Calculated properties

HSE06 gives a C atom occupying a N lattice site (site 2 of 2) in In$_3$NP$_2$ in Cm, no. 8 (1 in every 6 substituted) a substitution energy of 2.32 eV.

PBEsol predicts that the (010) surface of Zn2SeTe in Cm (10.4 Å film) has an ionization energy of 5.38 eV.